rev-vdW-DF2 run on (2×1) Si(001) with H termination everywhere else, band of the antisymmetric Si-Cl stretch of Cl bonded to Si (one mode per cell) at the reacting site after the step SiCl2(g) → SiCl2* (at the two atoms of one dimer (bare Ge and bare Ge)), 2.4 nm² cell (remark: the product may have lower forms) finished: harmonic vibrational frequency = 543 1/cm
r2SCAN meta-GGA run on beta-Si3N4 (space group No. 176), C_Si–C_Si, charge +1, Cs symmetry, local vibrational mode: the 3rd highest of 5, in a phonon gap (remark: its lab check passed, but had no case like this) finished: harmonic frequency = 804 1/cm, harmonic vibrational frequency with carbon-13 substituted for both of the defect's carbon-12 atoms = 799 1/cm
r²SCAN+rVV10 run on amorphous SiO2 with 4.1 OH per nm², band of the antisymmetric Si-O stretch of O bonded to two Si (the higher in wavenumber of 2 such; one mode per cell) at the reacting site after the step O-H* + O-SiH3* → (O)2SiH2* + H2 (earlier: SiH3(NiPr2) binds at O-H and loses NiPr2 as HNiPr2), 1.5 nm² cell (remark: such values missed their lab check in r2SCAN+rVV10; one small patch, and a learned potential made the glass; the product may have lower forms) finished: harmonic vibrational frequency = 1092 1/cm, harmonic frequency of the deuterated isotopologue (D replacing H) = 1087 1/cm